First-principles data

Within PET-OMat-S (machine-learned potential), BaCaV2Ni2Sb4 [C222] is found to have a formation energy of -0.35 eV/atom.